DFT results

Compound	Symmetry	Case	Theory	Remark	Result
LaLuO3	Pnma	(001) biaxial strain, ε = +1%	r²SCAN	without LO-TO splitting	top zone-centre optical mode 623 1/cm
CsRbPdCl4	Pmmm	-	HSE	-	computed minimum direct band gap 3.369 eV
HgZn3STe3	R3m	on the lattice of HgCd3STe3	r²SCAN	-	average nearest-neighbor distance 2.684 Å; average of the 4 shortest interatomic distances from the Zn site 2.729 Å
CsPbSb	P63mc	-	MGGAC	-	conduction-band effective mass 0.29 m_e
LaCu2Sn3	P6/mmm	-	optB86b-vdW	-	formation enthalpy -0.24 eV atom⁻¹
Fr4Na4Te3Se	I4mm	-	GGA-PBEsol	-	formation enthalpy -0.99 eV atom⁻¹
Ga3AlAs3Sb	R3m	-	HSE	-	formation enthalpy -0.41 eV atom⁻¹
Ca3MoO6	R-3	-	MS1	doubtful: it includes the strain energy of another functional's geometry	formation enthalpy -2.80 eV atom⁻¹
La2CoRh2Ni	C2/m	uniaxial [010] strain of +0.8%	r²SCAN	-	lattice parameter a 8.872 Å; b-axis lattice constant 5.546 Å; unit cell dimension c 5.137 Å; crystallographic density Dx 9.601 g/cm^3; average nearest-neighbor distance 2.713 Å; minimum first-shell distance around Co 2.569 Å
NaMgIrH6	F-43m	-	GGA-PBEsol	-	lowest ω_opt(Γ) (< 0 if imaginary) 144.2 1/cm; average electronic part of the relative permittivity 4.433; orientationally averaged refractive index in the long-wavelength limit 2.106; refractive index difference ne − no 0.000
ordered Sc0.75Al0.25N	R-3m	-	LDA	doubtful: the gap is so narrow that the bands may be crossed or inverted	computed minimum direct band gap 1.371 eV
In2Al2P3As	R3m	(0001) biaxial strain, ε = -1.5%	HSE	-	lowest ω_opt(Γ) (< 0 if imaginary) 42.48 1/cm
CuGaSSe	I212121	-	HSE	-	crystallographic density Dx 4.949 g/cm^3; average nearest-neighbor distance 2.340 Å; lattice parameter a 5.476 Å; b-axis lattice constant 5.528 Å; mean interatomic distance between gallium and its 4 nearest neighbouring atoms 2.361 Å
MoNiAl2	Fm-3m	(001) biaxial strain, ε = +2%	r²SCAN	-	computed Eg 0.00 eV
Ga5AlP4As2	P3m1	-	GGA-PBEsol	-	compression modulus 73 GPa
rhombohedral BiFeO3	R3c	+2% biaxial strain in the (10-10) plane	HSE	-	computed Eg 3.61 eV